{"compound": "OH-terminated α-Al₂O₃(0001) with 15.3 bridging OH nm⁻²", "system": "band of the O-H stretch of OH bonded to Mo (one mode per cell) at the reacting site after the step O-MoF5* + H2O → O-MoF4(OH)* + HF (earlier: MoF6 binds at O-H and loses F as HF), cell area 1.4 nm²", "method": "r2SCAN+rVV10", "remark": "such values missed their lab check in r2SCAN+rVV10; the product may have lower forms", "harmonic wavenumber [cm-1]": 3756, "anharmonic wavenumber (Morse estimate) [cm-1]": 3569, "harmonic wavenumber with D in place of H [cm-1]": 2734}